Calculations on Ca$_4$Cu$_4$Si$_3$ (space group #63) with r²SCAN yield an electron occupation of the 3d subshell per copper atom of 9.8, an occupied Cu 3d band centre relative to E$_F$ of -3.67 eV, an electron occupation of the 3p subshell per silicon atom of 4.0 and an occupied Si 3p band centre relative to E$_F$ of -2.69 eV. Calculations on BaPtBi (space group P-6m2) with r2SCAN+rVV10 yield an electron occupation of the 5p subshell per barium atom of 6.0, an occupied Ba 5p band centre relative to E$_F$ of -13.40 eV, an electron occupation of the 5d subshell per platinum atom of 9.3, an occupied Pt 5d band centre relative to E$_F$ of -2.52 eV, an electron occupation of the 6s subshell per bismuth atom of 1.8 and an occupied Bi 6s band centre relative to E$_F$ of -10.82 eV. Calculations on Y$_4$IrAl$_{12}$ (space group #229) with r²SCAN yield an electron occupation of the 4d subshell per yttrium atom of 2.5, an occupied Y 4d band centre relative to E$_F$ of -2.37 eV, an electron occupation of the 5d subshell per iridium atom of 8.2, an occupied Ir 5d band centre relative to E$_F$ of -3.22 eV, an electron occupation of the 3p subshell per aluminum atom of 2.1 and an occupied Al 3p band centre relative to E$_F$ of -3.20 eV. Calculations on KNaTeBr$_6$ (space group #149) with r2SCAN+rVV10 yield an electron occupation of the 3p subshell per potassium atom of 6.0, a barycentre of the filled part of the K 3p band referenced to the valence band edge E$_v$ of -12.09 eV, an electron occupation of the 5s subshell per tellurium atom of 2.0, a barycentre of the filled part of the Te 5s band referenced to the valence band edge E$_v$ of -10.64 eV, an electron occupation of the 5p subshell per tellurium atom of 2.8 and an electron occupation of the 4p subshell per bromine atom of 5.5. Calculations on RbCoCr2O8 (space group P-1) with r2SCAN+U yield an electron occupation of the 2p subshell per oxygen atom of 4.7 and a barycentre of the filled part of the O 2p band referenced to the valence band edge E$_v$ of -2.60 eV. Calculations on Co$_5$IrTe$_{12}$ (space group #12) with r2SCAN+rVV10 yield an electron occupation of the 5p subshell per tellurium atom of 4.1 and an occupied Te 5p band centre relative to E$_F$ of -3.27 eV. With r²SCAN, we obtain for Ti$_5$AgSb$_3$ (space group #193) an electron occupation of the 3d subshell per titanium atom of 3.1, an occupied Ti 3d band centre relative to E$_F$ of -1.65 eV, an electron occupation of the 4d subshell per silver atom of 9.7, an occupied Ag 4d band centre relative to E$_F$ of -5.63 eV, an electron occupation of the 5s subshell per antimony atom of 1.5 and an occupied Sb 5s band centre relative to E$_F$ of -10.54 eV. Calculations on C$_{21}$H$_{14}$ClNO (space group #2) with r2SCAN+rVV10 yield an electron occupation of the 2p subshell per carbon atom of 2.8, a barycentre of the filled part of the C 2p band referenced to the valence band edge E$_v$ of -4.81 eV, an electron occupation of the 1s subshell per hydrogen atom of 0.7, a barycentre of the filled part of the H 1s band referenced to the valence band edge E$_v$ of -5.83 eV, an electron occupation of the 2p subshell per oxygen atom of 4.6 and a barycentre of the filled part of the O 2p band referenced to the valence band edge E$_v$ of -3.44 eV. With r²SCAN, we obtain for V$_4$MnRu$_5$ (space group #123) an electron occupation of the 3d subshell per vanadium atom of 3.8, an occupied V 3d band centre relative to E$_F$ of -2.87 eV, an electron occupation of the 3d subshell per manganese atom of 5.5, an occupied Mn 3d band centre relative to E$_F$ of -2.93 eV, an electron occupation of the 4d subshell per ruthenium atom of 7.3 and an occupied Ru 4d band centre relative to E$_F$ of -3.44 eV. With r²SCAN, we obtain for K3Ba3IrO8 (space group R-3m) an electron occupation of the 2p subshell per oxygen atom of 5.1 and an occupied O 2p band centre relative to E$_F$ of -2.01 eV. Calculations on SiH$_4$Te (space group #38) with r2SCAN+rVV10 yield an electron occupation of the 3p subshell per silicon atom of 2.4, an electron occupation of the 1s subshell per hydrogen atom of 1.0, a barycentre of the filled part of the H 1s band referenced to the valence band edge E$_v$ of -4.99 eV, an electron occupation of the 5s subshell per tellurium atom of 1.8, a barycentre of the filled part of the Te 5s band referenced to the valence band edge E$_v$ of -10.31 eV and an electron occupation of the 5p subshell per tellurium atom of 4.3. Calculations on K$_4$InCl$_5$ (space group #12) with r2SCAN+rVV10 yield an electron occupation of the 3p subshell per potassium atom of 6.0, a barycentre of the filled part of the K 3p band referenced to the valence band edge E$_v$ of -12.46 eV, an electron occupation of the 5s subshell per indium atom of 1.9, a barycentre of the filled part of the In 5s band referenced to the valence band edge E$_v$ of -1.93 eV, an electron occupation of the 5p subshell per indium atom of 0.8 and an electron occupation of the 3p subshell per chlorine atom of 5.7.